Simulation summary

EAM (force field) predicts that Al₄Fe₅W (space group P4/mmm) has a V/N of 13.6 A^3/atom.